Simulation summary

formula & system & method & remark & segregation energy at the most stable site, relative to the most stable site in bulk W (negative = bound) [eV] \\
\hline
P solute at the bcc W Σ7 (321)[-111] STGB & areal solute density 1.06 atoms/nm² & r2SCAN meta-GGA & this method missed its lab check & -2.62 \\